Simulation summary

PBE0+D3(BJ) run on Hf1 Pt1 S4 in P2/m, +1.6% (001) biaxial strain, out-of-plane dimension fixed finished: theoretical VBM–CBM gap = 2.0 eV
rev-vdW-DF2 run on hexagonal GST-147 (remark: doubtful: the gap is so narrow that the bands may be crossed or inverted) finished: theoretical VBM–CBM gap = 0.1 eV; vs experimental value: GeSb4Te7 (amorphous): optical gap = 0.5 eV (film, optical transmission)
GGA-PBEsol run on scandium aluminate (ScAlO3) in R3c finished: theoretical VBM–CBM gap = 4.7 eV
r2SCAN+D3(BJ) run on InBN2 in P-4m2 finished: theoretical VBM–CBM gap = 1.1 eV
PBE0@PBE run on O5 Sb1 Ta1 in I4mm finished: theoretical VBM–CBM gap = 4.6 eV
GGA-PBEsol run on ordered HgS0.5Te0.5 in Cm finished: theoretical VBM–CBM gap = 0.0 eV
GW (G₀W₀@PBE) run on Ga2 N3 Sc1 in P3m1 finished: theoretical VBM–CBM gap = 3.0 eV
HSE03 run on N3 Sc2 Y1 in P-3m1 (remark: doubtful: the step to a band edge, which was taken from another method's bands, may not hold here) finished: theoretical VBM–CBM gap = 0.7 eV
HSE run on Bi3 Sb1 Te6 in Pm, ε_[100] = -1.2%, uniaxial finished: theoretical VBM–CBM gap = 0.7 eV
r²SCAN run on Ge1 Ni3 Pt3 Si2 in I-4m2 finished: theoretical VBM–CBM gap = 0.0 eV
GGA-PBEsol run on GeSi3 in R3m, +1% biaxial strain in the (0001) plane finished: theoretical VBM–CBM gap = 0.4 eV
HSE03 run on ordered CdSe0.375Te0.625 in Pm, ε_[010] = -1.2%, uniaxial finished: theoretical VBM–CBM gap = 0.9 eV